Calculated properties

[Si(C<sub>4</sub>H<sub>3</sub>O<sub>5</sub>)(OH)<sub>3</sub>]2- (solvent: water), tetrahedral, singlet, ligand bound by 1 alcohol O; ligand, in any protonation state: L-malate by ωB97M-V/SMD//B3LYP-D4 with no outer waters → HOMO energy -9.479 eV, E(LUMO) (may correspond to a diffuse state) 0.871 eV, solvation energy from a continuum solvent model -801.0 kJ/mol, dipole moment in the center-of-mass frame 10.85 D
aqueous [In(C2H3N3)(H2O)5]³⁺, octahedral, singlet, ligand bound by 1 ring N, protonated at ring N; ligand, in any protonation state: 1,2,4-triazole by ωB97M-V/SMD//B3LYP-D4 with no outer waters → HOMO energy -11.059 eV, E(LUMO) (may correspond to a diffuse state) -0.117 eV, solvation energy from a continuum solvent model -1783.0 kJ/mol, dipole moment in the center-of-mass frame 6.02 D
aqueous [TaOCl2(OH)3]²⁻, distorted octahedral, singlet by ωB97M-V/SMD//B3LYP-D4 with no outer waters → HOMO energy -9.427 eV, E(LUMO) (may correspond to a diffuse state) 0.804 eV, solvation energy from a continuum solvent model -790.0 kJ/mol, dipole moment in the center-of-mass frame 3.12 D
aqueous [In(NO3)3(H2O)3], octahedral, singlet, ligand bound by 3 O; ligand, in any protonation state: nitrate by ωB97M-V/SMD//B3LYP-D4 with no outer waters → HOMO energy -10.732 eV, E(LUMO) (may correspond to a diffuse state) 0.211 eV, solvation energy from a continuum solvent model -158.0 kJ/mol, electric dipole moment 8.01 D